Simulation summary

Compound, Space group, Case, experiment, Functional, Remark, Static k value
InAlSe3, Cc, -, -, DFT-PBEsol, doubtful, 11.3
Li3LuBr6, R3, -, -, DFT (r2SCAN), -, 10.9
CdZn4S4Se, Imm2, -, -, DFT-PBEsol, -, 9.6
Sc3In3GaN7, R3m, -1% (0001) biaxial strain, -, DFT (r2SCAN), -, 43.0
AlPOSe3, P1, -, -, DFT-PBEsol, -, 8.3
CdSiS3, R-3, -, -, r2SCAN+D3(BJ)-ATM, -, 17.6
γ-TeO2, P212121, -2.4% uniaxial strain along [100], "unstrained TeO2 (P41212): static permittivity = 23.4 (single crystal, 298 K)", DFT (r2SCAN), -, 15.8
YIn3O6, R3, -, -, DFT (r2SCAN), -, 12.9
BaSr2ZnSi2O8, P-3m1, -, -, DFT-PBEsol, -, 21.0
Ga4CN2O, I-42m, -, -, DFT (r2SCAN), -, 11.4
BaCdCO3F2, P63/m, cell parameters taken from BaZnCO3F2, -, DFT-PBEsol, -, 13.1
In2LuAlS6, R3, -, -, DFT-PBEsol, -, 19.0
ordered CdSn0.5Si0.5P2, I-4, -2.4% (110) biaxial strain, -, DFT (r2SCAN), -, 12.6
Cd2MgZn3Se6, P1, -, -, DFT-PBEsol, doubtful, 10.1
ordered Ga0.25Al0.75P0.75As0.25, Pmm2, -, -, DFT (r2SCAN), -, 10.2
KLiZnTe2, I-4m2, -, -, SOGGA, -, 12.2